Computed values

| Formula | Symmetry | Theory | Result |
|---|---|---|---|
| tetragonal Sc5NiZn4 | No. 123 | r²SCAN | CIELAB lightness L* 72; CIELAB red-green coordinate a* 1; CIELAB b* 0.00; metric chroma C*_ab 1 |
| monoclinic Sr8Pd2Au | No. 12 | r²SCAN | average Bader volume of Sr 34.5 Å³; average Bader volume of Pd 59.5 Å³; average Bader volume of Au 64.2 Å³ |
| rhombohedral K4Ce3VO8 | No. 166 | r2SCAN+U | saturation magnetic polarisation J_s 0.22 T; spin polarization at E_F 100 % |
| C20H19N | P-1 | r2SCAN+rVV10 | volume 8.8 Å^3/atom |